First-principles data

Calculations on FeNi5 (No. 65) with MACE-MPA-0 (machine-learned potential) (remark: without LO-TO splitting) yield a highest phonon wavenumber at q = 0 (without LO–TO splitting) of 263 cm^-1.
Calculations on Fe2Pd3Au (No. 123) with PET-OMat-S (machine-learned potential) (remark: without LO-TO splitting) yield a highest phonon wavenumber at q = 0 (without LO–TO splitting) of 235 cm^-1.
Calculations on Hf3Zr2CN4 (No. 139) with PET-OMAD-S (machine-learned potential) (remark: without LO-TO splitting) yield a highest phonon wavenumber at q = 0 (without LO–TO splitting) of 589 cm^-1.
With PET-OMat-S (machine-learned potential), we obtain for YNpSb2 (No. 123) (remark: without LO-TO splitting) a highest phonon wavenumber at q = 0 (without LO–TO splitting) of 161 cm^-1.
Calculations on SrNiAl2 (No. 63) with PET-OMat-S (machine-learned potential) (remark: without LO-TO splitting) yield a highest phonon wavenumber at q = 0 (without LO–TO splitting) of 331 cm^-1.
With MACE-MPA-0 (machine-learned potential), we obtain for MgLa3Y2 (No. 123) (remark: without LO-TO splitting) a highest phonon wavenumber at q = 0 (without LO–TO splitting) of 185 cm^-1.
With PBEsol, we obtain for AgIn5 (Cmmm) (remark: without LO-TO splitting) a highest phonon wavenumber at q = 0 (without LO–TO splitting) of 122 cm^-1.
Calculations on Hf4CuZn (P4/mmm) with PBEsol (remark: without LO-TO splitting) yield a highest phonon wavenumber at q = 0 (without LO–TO splitting) of 173 cm^-1.
Calculations on Ta5Mo2 (I4/mmm) with MACE-MPA-0 (machine-learned potential) (remark: without LO-TO splitting) yield a highest phonon wavenumber at q = 0 (without LO–TO splitting) of 214 cm^-1.
With PET-OMAD-S (machine-learned potential), we obtain for NaCd2InS4 (No. 121) (remark: without LO-TO splitting) a highest phonon wavenumber at q = 0 (without LO–TO splitting) of 311 cm^-1.
With PBEsol, we obtain for Hf2ZrNbN4 (R-3m) (remark: without LO-TO splitting) a highest phonon wavenumber at q = 0 (without LO–TO splitting) of 553 cm^-1.
Calculations on Sc4RhPt2Zn (No. 166) with PET-MAD-S 1.6 (machine-learned potential) (remark: without LO-TO splitting) yield a highest phonon wavenumber at q = 0 (without LO–TO splitting) of 255 cm^-1.
Calculations on K2CuIrH6 (P-3m1) with MACE-MPA-0 (machine-learned potential) (remark: without LO-TO splitting) yield a highest phonon wavenumber at q = 0 (without LO–TO splitting) of 1886 cm^-1.
With PET-MAD-S 1.6 (machine-learned potential), we obtain for Sc2Zn2Sn (No. 127) (remark: without LO-TO splitting) a highest phonon wavenumber at q = 0 (without LO–TO splitting) of 243 cm^-1.
With PET-MAD-S 1.6 (machine-learned potential), we obtain for RuWO5 (No. 38) (remark: without LO-TO splitting) a highest phonon wavenumber at q = 0 (without LO–TO splitting) of 877 cm^-1.
With PBEsol, we obtain for Mg2PtSn (P4/mmm) (remark: without LO-TO splitting) a highest phonon wavenumber at q = 0 (without LO–TO splitting) of 270 cm^-1.